First-principles data

- Bi6GeSe10 (space group R-3m): HSE06 + spin-orbit coupling undoped carriers of each sign (300 K) 5.3e+16 per cm³, undoped carriers of each sign (600 K) 1.3e+18 per cm³, undoped carriers of each sign (900 K) 6.8e+18 per cm³
- BiIn3Te2 (space group I4/mmm): PBEsol + spin-orbit coupling superconducting temperature at other mu star (0.10) 1.8 K, superconducting temperature at other mu star (0.16) 0.78 K
- BaMg2Al2N4 (space group Cm): r²SCAN volume 12.8 Å³ per atom
- vacancy-ordered double perovskite Cs2TiCl6, free holes: HSE06 + spin-orbit coupling Seebeck coefficient at 300 K (doping 1e+18 per cm³) 739 μV/K, Seebeck coefficient at 300 K (doping 1e+19 per cm³) 540 μV/K, Seebeck coefficient at 300 K (doping 1e+20 per cm³) 344 μV/K, Seebeck coefficient at 300 K (doping 1e+21 per cm³) 157 μV/K